DFT (r2SCAN) predicts that Ni3 Pt1 (space group Pmmm, No. 47) has a total magnetic moment per atom of 0.70 μB/atom. As measured, Ni0.75Pt0.25 (alloy) has a saturation moment per atom of 0.44 μB.

DFT (r2SCAN) predicts that C1 N3 O3 Sc8 (space group R-3m, No. 166) has an elastic stiffness C11 of 338 GPa, an elastic stiffness C12 of 91.5 GPa, an elastic stiffness C13 of 82.5 GPa, an elastic stiffness C33 of 353 GPa, an elastic stiffness C44 of 114 GPa and an elastic stiffness C14 of 14.0 GPa.

r²SCAN+U predicts that Sr2FeInO5 (space group Cmc21) has a hole eff. mass (c direction) of 2.4 m_0, a m*h,a of 8.8 m_0 and a m*h,b of 21 m_0.

DFT (r2SCAN) predicts that Ca4Ce3NpN8 (space group R-3m) has a calculated E_gap of 0.64 eV.

hybrid DFT (HSE06) gives Mo3Fe8Ru (space group P3m1) a calculated E_gap of 0.00 eV.

r²SCAN+rVV10 gives Ca1 Sr5 Te6 (space group C2/m, No. 12) an electron occupation of the 5s subshell per tellurium atom of 1.8, an occupied Te 5s band centre relative to the VBM of -9.78 eV, an electron occupation of the 5p subshell per tellurium atom of 5.4 and an occupied Te 5p band centre relative to the VBM of -1.35 eV.

hybrid DFT (HSE06) predicts that Bi1 Ga1 O4 (space group Cmmm, No. 65) has a calculated E_gap of 0.85 eV.

DFT (r2SCAN) gives As1 B1 Ta4 (space group P4/mcc, No. 124) an elastic shear modulus of 121 GPa, a Young's modulus of 309 GPa, a Poisson's ratio (μ) of 0.28, a volumetric mass density of 14.8 g/cm³, a hydrostatic bulk modulus of 231 GPa and a universal anisotropy index A^U of 0.11.

r²SCAN+rVV10 predicts that Po3 U1 (space group P21/m, No. 11) (remark: One compound that might be among its lowest competing phases, U11Po20 (structure by analogy, space group P4, with 31 atoms in its primitive cell), went uncalculated, so the energy above the hull may be too low) has an E above hull of 80 meV atom⁻¹.

DFT (r2SCAN) predicts that Bi4 Mg1 Pd15 (space group P4/mmm, No. 123) has a DOS at EF with SOC of 0.42 per eV per atom.

DFT (r2SCAN) predicts that As4 Ni4 V2 Zr1 (space group Pm, No. 6) has an electron occupation of the 4d subshell per zirconium atom of 3.2, an occupied Zr 4d band centre relative to EF of -3.15 eV, an electron occupation of the 3d subshell per vanadium atom of 4.0, an occupied V 3d band centre relative to EF of -1.88 eV, an electron occupation of the 3d subshell per nickel atom of 8.9 and an occupied Ni 3d band centre relative to EF of -2.35 eV.

DFT (r2SCAN) predicts that Bi1 Cs1 O6 U1 (space group Imma, No. 74) has an electron occupation of the 5p subshell per cesium atom of 6.0, an occupied Cs 5p band centre relative to the VBM of -6.56 eV, an electron occupation of the 6s subshell per bismuth atom of 1.0, an occupied Bi 6s band centre relative to the VBM of -8.61 eV, an electron occupation of the 6p subshell per bismuth atom of 1.0 and an occupied Bi 6p band centre relative to the VBM of -3.99 eV.

r²SCAN+rVV10 gives (NH4)2PuCl6 (space group Fm-3m) an absolute value of the spin moment μS at the Pu site (SOC included) of 3.65 μB.

r²SCAN+U predicts that Zn2Fe7O12 (space group I41/amd) has a slope of Eg versus pressure of -20.9 meV/GPa, a calculated V(dE_g/dV) of 3.81 eV, a calculated volume deformation potential of the minimum direct band gap of 2.00 eV, a normalized volume derivative of the magnetic moment, (V/M)(dM/dV) of 0.06 and a hydrostatic bulk modulus of 183 GPa.

DFT (r2SCAN) gives Ca3Pd4 (space group R-3) (remark: metallic, and in good metals electrons carry most of the heat) a ratio of bulk modulus to shear modulus of 5.64, a longitudinal acoustic velocity of 3.39 km/s, a shear sound velocity of 1.28 km/s, a Debye velocity of 1.46 km/s, a ΘD of 158 K and a minimum lattice contribution to the thermal conductivity of 0.44 W m-1 K-1.

DFT (r2SCAN) gives Nb2 O3 (space group C2/c, No. 15) an average Bader charge of Nb of 1.91 e and an average Bader charge of O of -1.28 e.

DFT (r2SCAN) predicts that Ag2Cr3TaS8 (space group P2221) (remark: metallic, and in good metals electrons carry most of the heat) has a ratio of bulk modulus to shear modulus of 3.09, a longitudinal acoustic velocity of 4.84 km/s, a shear sound velocity of 2.30 km/s, a Debye velocity of 2.59 km/s, a ΘD of 287 K and a minimum lattice contribution to the thermal conductivity of 0.73 W m-1 K-1.

DFT (r2SCAN) gives Au2 Mo1 Pd2 (space group P-3m1, No. 164) an ε2^inter(3 eV) of 16 and an ε2^inter(5 eV) of 6.5.

hybrid DFT (HSE06) gives Cl6 Rb1 Sr1 U1 (space group P-31c, No. 163) a largest sphere-integrated U moment magnitude of 2.72 μB.

DFT (r2SCAN) predicts that Nb1 O1 Sc3 (space group Pm-3m, No. 221) has a local magnetic moment on Nb of 0.60 μB.

DFT (r2SCAN) predicts that Ag1 Ca4 Ga3 (space group Pmm2, No. 25) has a bulk resistivity times mean free path along the axis where the product is largest of 78.1 ×10⁻¹⁶ Ω m².

DFT (r2SCAN) gives P2 Pd1 S3 Sc6 (space group C2/m, No. 12) a CIELAB lightness L* of 63, a CIELAB a* of 2, a CIELAB b* of -2 and a C* (CIELAB color) of 3.

DFT (r2SCAN) gives Ca3 Pt4 Si2 (space group C2/m, No. 12) a Ca 3d partial density of states at the Fermi level per eV per Ca atom of 0.29, a Pt 5d partial density of states at the Fermi level per eV per Pt atom of 0.27 and a Si 3p partial density of states at the Fermi level per eV per Si atom of 0.70.

DFT (r2SCAN) predicts that In1 La2 Pd2 (space group Cmmm, No. 65) has an ε2^inter(0.5 eV) of 54, an ε2^inter(0.75 eV) of 36, an ε2^inter(1 eV) of 23, an ε2^inter(1.25 eV) of 22, an ε2^inter(1.5 eV) of 22 and an ε2^inter(2 eV) of 14.